Simulation summary

Q: What does HSE06 give for Ga₃AlPAs₃ [Pmm2]?
A: The calculated bandgap is 1.88 eV.

Task: estimate the HSE06 result for SrAl₂TiO₆ [R-3] (lattice parameters set to BaAl₂TiO₆ values).
Answer: calculated bandgap 4.99 eV

Task: estimate the HISS result for ZrSnSe₂Te₂ [P3m1] (lattice parameters set to ZrTiSe₂Te₂ values).
Answer: calculated bandgap 0.00 eV

Task: estimate the HSE06 result for beta-MoGe2 [I4/mmm] (-0.8% uniaxial strain along [001]).
Answer: calculated bandgap 0.00 eV
Experimentally, unstrained MoGe2 (phase not stated) has a band gap of 0 eV (metallic, no gap).

Q: What does WC+SOC give for Cu3Au-type PtCu₃?
A: The calculated bandgap is 0.00 eV.
In the lab, it shows a band gap of 0 eV (ordered L1_2, metallic, no gap).

Task: estimate the HSE06 result for Mo2N [Pnnm].
Answer: calculated bandgap 0.00 eV
Experimentally, Mo2N (phase not stated) has a band gap of 0 eV (a metal, no gap).

Q: What does rSCAN give for ZnAlSbTe [R3m]?
A: The calculated bandgap is 1.58 eV.

Task: estimate the PBEsol+SOC result for NbW₂Au₃ [P4/mmm].
Answer: calculated bandgap 0.00 eV

Task: estimate the HSE06+D3(BJ) result for NbWS3Se [P3m1].
Answer: calculated bandgap 0.00 eV

Q: What does LDA give for CaYRh2 [Fm-3m]?
A: The calculated bandgap is 0.00 eV.

Task: estimate the HSE06 result for Y₂PdAuAl₄ [Amm2].
Answer: calculated bandgap 0.00 eV

Task: estimate the SCAN result for ScGa₂Al₂N₅ [R3m] (-1% biaxial strain parallel to (0001)).
Answer: calculated bandgap 3.04 eV

Q: What does PBEsol give for Ag3InGa2O6 [C2/m]?
A: The calculated bandgap is 0.48 eV.

Q: What does LDA give for Ba₂TiSnSe₆ [Fm-3m]?
A: The calculated bandgap is 0.00 eV.

Task: estimate the HISS result for Ga₂PN [Pmc2₁].
Answer: calculated bandgap 1.51 eV

Task: estimate the HSE06 result for Sn2SeS3 [R-3m].
Answer: calculated bandgap 1.58 eV